First-principles data

With GGA-PBE, we obtain for tetragonal Pt2KTe2 [I4/mmm] a magnetic moment per atom of 0.00 μ_B/atom.